Computed values

r2SCAN on HSE06 geometries run on monoclinic hafnium(IV) oxide (P21/c), W–Sn complex (W_Hf–Sn_Hf), charge 0, spin 1, about C1 symmetry, nucleus: Hf with 7 O at 2.05 to 2.24 Å, 3.56 Å from the atom with the most spin, mean of 2 alike (remark: hardly checked against measurements for such a metal; the isotropic part lacks core polarization) finished: ¹⁷⁷Hf Fermi contact hyperfine interaction = 4.76 MHz, ¹⁷⁷Hf anisotropic hyperfine parameter b (A∥ = a + 2b) = 0.21 MHz